First-principles data

[spin-polarised G0W0 from HSE06] tetragonal potassium chromium trifluoride, start: HSE06: E(lowest unoccupied d) − E_CBM (G₀W₀/HSE06) = 1.10 eV
[DFT (HSE06)] InVF₃ in R3̄, #148, start: HSE06: bandgap of the HSE06 calculation used as input to G0W0 = 1.90 eV
[r2SCAN] KPdReO5 in Imma: mass per unit volume = 6.02 g/cm³, energy above the convex hull of competing phases = 181 meV per atom, atomisation energy per atom = 4.84 eV per atom, total density of states (TDOS) at EF = 0.15 per eV per atom
[HSE06] Li₂TaSbO₆ in R3, #146: calculated minimum direct band gap = 5.32 eV
[r2SCAN] CuCr2Te2SeCl in Ima2: magnetization M = 0.9 μ_B/atom
[r2SCAN+rVV10] Bi₂ZnTe₄ in R3m, #160: ΔHf = -0.3 eV per atom
[r2SCAN] Cr₃GaC in Pm3̄m, #221, non-spin-polarized: mass per unit volume = 7.04 g/cm³, atomisation energy per atom = 3.99 eV per atom, total density of states (TDOS) at EF = 0.93 per eV per atom
[r2SCAN] HoAu₃ in C2/m, #12: mass per unit volume = 16.11 g/cm³, energy above the convex hull of competing phases = 17 meV per atom, total density of states (TDOS) at EF = 0.32 per eV per atom
[r2SCAN+U] Mo9O21(PO4) in P1: V/N = 13 Å³/atom
[PBE] YGeTe in P4/nmm, #129: mass per unit volume = 6.27 g/cm³, energy above the convex hull of competing phases = 98 meV per atom, atomisation energy per atom = 4.37 eV per atom, total density of states (TDOS) at EF = 0.54 per eV per atom
[r2SCAN+rVV10] KMg₄As₃ in P4/mmm, #123: mass per unit volume = 2.99 g/cm³, energy above the convex hull of competing phases = 29 meV per atom, atomisation energy per atom = 2.95 eV per atom
[HSE06] Ni2FeSbO6 in R3: ΔHf = -1.5 eV per atom